Within r²SCAN+rVV10, DyCl₃(001) (Cmcm) on SrIn₂P₂(0001) (P6₃/mmc) is found to have a W_sep of 0.49 J/m², a minimum distance across the interface d_min of 2.67 angstrom and an interface dipole of 0.48 eV. Within r²SCAN+rVV10, the Pt(111)–PdCoO₂(011̄2) interface is found to have a W_sep of 2.22 J/m², an adhesion work (no more than twice the surface energy of the metal) of 2.22 J/m², a contact angle θ of 87 deg and a film–substrate separation of 1.89 angstrom.